Simulation summary

| Compound | Space group | System | experiment | Theory | Remark | Result |
|---|---|---|---|---|---|---|
| trigonal C2 Ge2 Si3 Sn1 | P3m1 | - | - | AM05 | - | DOS near EF (about ±0.4 eV) 0.111 states/eV per atom |
| triclinic Cu13 Ni2 | P-1 | neutral antisite copper on the nickel sublattice, 30-atom cell | - | PBEsol | - | DOS near EF (about ±0.4 eV) 0.385 states/eV per atom |
| L12-ordered CrPt3 | - | - | ordered moment 2.22 μB (for Cr, 300 K, ordered alloy) | MS1 | - | DOS near EF (about ±0.4 eV) 0.986 states/eV per atom; spin polarization around the Fermi energy 53.34 %; maximum site-projected spin moment 2.949 Bohr magnetons |
| tetragonal Cu1 Hf5 Rh4 | P4/mmm | neutral antisite copper on the rhodium sublattice (next to 1 Cu, 8 Hf and 5 Rh), 40-atom cell | - | r²SCAN | - | DOS near EF (about ±0.4 eV) 0.734 states/eV per atom |
| hexagonal Bi1 C3 Ti4 | P63/mmc | nitrogen-for-carbon substitution (site 1 of 2), 16.7% N | - | LDA | - | DOS near EF (about ±0.4 eV) 0.517 states/eV per atom |
| monoclinic As1 Ga2 N1 | Pm | carbon-for-nitrogen substitution (site 3 of 3), 1 in 6 | - | LDA | - | DOS near EF (about ±0.4 eV) 0.103 states/eV per atom |
| Sc3Rh4Zn | R-3m | Hf substituting for Sc (14-fold site), 1 in 12 | - | r²SCAN | - | DOS near EF (about ±0.4 eV) 0.283 states/eV per atom |
| orthorhombic B4 U1 W1 | Cmmm | - | - | PBEsol+SOC | doubtful | DOS near EF (about ±0.4 eV) 0.799 states/eV per atom; maximum site-projected spin moment 0.100 Bohr magnetons; maximum absolute m_orb over all atomic sites 0.133 Bohr magnetons |
| tetragonal Sc1 Si1 Ti1 | P4/nmm | tantalum-for-titanium substitution, 1 in 8 | - | LDA (VWN) | - | DOS near EF (about ±0.4 eV) 0.910 states/eV per atom |
| hexagonal Al5 Mo1 | P6322 | manganese-for-molybdenum substitution, 25% Mn | - | r²SCAN+rVV10 | - | DOS near EF (about ±0.4 eV) 0.217 states/eV per atom |
| full-Heusler Co2FeSi | - | lithium-for-silicon substitution, 1 in 8 | - | r²SCAN | - | DOS near EF (about ±0.4 eV) 0.181 states/eV per atom; spin polarization around the Fermi energy 71.68 %; total spin magnetic moment of the cell 45 Bohr magnetons; maximum site-projected spin moment 3.056 Bohr magnetons |
| monoclinic Ag1 Au2 Pd4 | C2/c | - | - | r²SCAN | - | DOS near EF (about ±0.4 eV) 0.987 states/eV per atom; ΔE_mix vs. Immm Pd4Au3 and Immm Pd4Ag3 -8.203 meV per atom |
| hexagonal Au3 Bi1 Ca2 | P6/mmm | sodium-for-calcium substitution (next to 12 Au and 2 Ca), 1 in 12 | - | LDA | doubtful | DOS near EF (about ±0.4 eV) 0.366 states/eV per atom |
| monoclinic Hf1 In4 Mg3 | C2/m | zinc-for-magnesium substitution (next to 4 Hf and 8 In), 1 in 12 | - | r²SCAN | - | DOS near EF (about ±0.4 eV) 0.427 states/eV per atom |
| tetragonal Pt3Al | P4/mbm | tantalum-for-platinum substitution (site 3 of 3), 1 in 24 | - | HISS | - | DOS near EF (about ±0.4 eV) 0.302 states/eV per atom |
| SrRh6Sn3As | P-6m2 | - | - | r²SCAN | - | DOS near EF (about ±0.4 eV) 0.432 states/eV per atom |